DFT results

gas-phase reaction Mn(CF3)(CO)5 → Mn(CO)5 + CF3 by PBE0-D3(BJ) → reactant Mn-C distance to the leaving group 2.085 Å, total WMBO to the leaving ligand 0.50, relaxed force constant of the breaking bond 161 N/m, net Bader charge on the leaving group in the reactant -0.48 e, non-ZPE-corrected dissociation energy to fragments in their unrelaxed geometries 267 kJ mol⁻¹